Simulation summary

Compound, Space group, Functional, Hole eff. mass (directional harmonic avg.) [m_0]
GaScYN₃, "P3m1, #156", DFT-PBE, 0.657